Simulation summary

Crystal	Case	Method	Remark	E_TS(covered) − E_TS(clean), both relative to the gas phase [eV]
the reaction CH3OH* → CH2OH* + H* on Rh(111) precovered with 1.9 (Cp) per nm²	1.57 nm² cell	RPBE//rev-vdW-DF2	it binds differently on the clean surface; the clean surface's cell may differ in width	0.11
reaction MoO2(acac)2* → MoO(acac)2* + O* on Mo(110) precovered with 4.6 NH per nm²	1.75 nm² cell, acac: acetylacetonate	optB88-vdW//rev-vdW-DF2	the same calculation in rev-vdW-DF2 missed its lab check on clean surfaces' barriers; the barrier may be too high, as the path starts above the reactants' lowest state; the layer rearranges into a higher form than its reference, and a lower one may exist; it binds differently on the clean surface	0.80
dissociation of adsorbed H₂O into OH* and H* on Ru(0001) carrying 0.6 p-cymene per nm²	1.59 nm² cell, cymene: p-cymene	r²SCAN+rVV10//rev-vdW-DF2	the same calculation in rev-vdW-DF2 missed its lab check on clean surfaces' barriers; the clean surface's cell may differ in width	-0.13